DFT results

crystal; symmetry; functional; wavelength (dip in reflectance) [nm]; reflectance (dip in reflectance) [%]
Rb2CuTe2; C2/m; r2SCAN+rVV10; 620; 5
ZrNbSi; Pnma; r²SCAN; 400; 45
La2Ir3PtSb4; P-4m2; r²SCAN; 570; 38
TaNbSn; I4mm; r²SCAN; 400; 48